Compound	Space group	Case	Method	Remark	Result
the reaction H2* → 2 H* on Si-terminated tetragonal MoSi2(112) precovered with 9.7 H per nm²	-	1.24 nm² cell	harmonic transition-state theory on r2SCAN+rVV10//rev-vdW-DF2	the same calculation in rev-vdW-DF2 missed its lab check on clean surfaces' barriers; the barrier may be too high, as the path starts above the reactants' lowest state; the surface itself rearranges; the layer rearranges into a higher form than its reference, and a lower one may exist; DFT didn't follow the whole path	log10 of the forward rate constant in s⁻¹ at 200 °C -4.3; log10 of the forward rate constant in s⁻¹ at 300 °C -1.8; log10 of the forward rate constant in s⁻¹ at 400 °C 0.0; log10 of the reactive uptake coefficient at 300 °C, excluding site blocking by the layer -13.2
low-density a-InGaZnO₄ (ρ = 5.24 g/cm³)	-	O atom (bonded to 1 In, 1 Ga and 1 Zn; 3.38 Å from the defect) at an O vacancy (charge 0; the missing O was bonded to 2 In and 2 Zn; nearest metals In at 1.5 Å, Zn at 2.3 Å, In at 2.3 Å, Zn at 3.3 Å and Ga at 3.4 Å)	r²SCAN	such values missed their lab check; a learned potential made the glass	¹⁷O NMR quadrupolar coupling parameter C_Q 6.05 MHz; quadrupole asymmetry parameter η 0.09
amorphous Hf₂Si₂O₅N₂ network	-	reaction Si-O + HF → Si-F + H-O of one molecule with one Si-O bond, at one 1.6 Å bond picked for a low transition state, with the attacked Si bonded to 3 O and 1 N, and the leaving O to 1 Si and 1 Hf at an angle of 137° to the bond	PBE0-D3(BJ) on r2SCAN+rVV10 geometries	a learned potential made the glass; the attacked bond doesn't fully break	calculated Γ–Γ gap of the periodic cell in the product configuration 5.00 eV
gas-phase dissociative ionization e⁻ + Co(NMe2) → Co + NMe2⁺ + 2 e⁻	-	-	r2SCAN-D4//ωB97X-D3(BJ)	not checked against measurements; a ground state's spin is unsure; the ion is taken intact, though it has a lower isomer	0 K thermochemical limit for the reaction 10.89 eV
reaction in water of the OH⁻ anion with the silicon nitride model compound Si(NH₂)F₂-NH₂ to break the Si–N bond	-	3 added explicit waters, c(etchant) = 1 mol/L, along the associative path	r2SCAN-D4/SMD//B3LYP-D4	this method missed its lab check; the change with temperature is unreliable; ωB97M-V's Si-N barriers are far below those from measured etch rates	log10(k_Eyring/s⁻¹) per bond at 80 °C with 1 mol/L etchant 5.6
the gas-phase dissociation ScCl2(SMe)⁻ → ScCl2⁻ + SMe	-	-	ωB97M-V//ωB97X-D3(BJ)	not checked against measurements	0 K dissociation energy 3.69 eV
L12 ZrRh3	Pm-3m	-	HSE	not checked against measurements	spin-summed Fermi surface area 38.1 Å⁻²; Fermi velocity averaged over the Fermi surface 6.85 ×10⁵ m/s; Fermi-level DOS per atom 0.598 states/(eV atom)
CH₃CCH surface species on a RuAl(100) slab with aluminum termination	-	-	optB88-vdW//rev-vdW-DF2	the same calculation in rev-vdW-DF2 missed its lab check on binding energies; the program warned about an electronic state	harmonic free energy of adsorption at 10 Pa and 200 °C -0.50 eV; harmonic free energy of adsorption at 10 Pa and 300 °C -0.24 eV; harmonic free energy of adsorption at 10 Pa and 400 °C 0.01 eV